At the TPSS level, InGaSbAs (space group Pm) (remark: doubtful: it includes the strain energy of another functional's geometry) shows an energy of mixing from InGaSb2 and InGaAs2 in the R3m structure of 25.22 meV/atom.